Calculations on the reaction MoO((CH3)3CN)* → MoO* + (CH3)3CN* on Mo(111) with RPBE//rev-vdW-DF2 yield an ETS − EIS, with the adsorbed reactant as initial state of 1.15 eV.
With optB88-vdW//rev-vdW-DF2, we obtain for breakdown of CCHOH already adsorbed on ruthenium (0001) into CHC* and OH* (remark: the same calculation in rev-vdW-DF2 missed its lab check) an ETS − EIS, with the adsorbed reactant as initial state of 0.65 eV.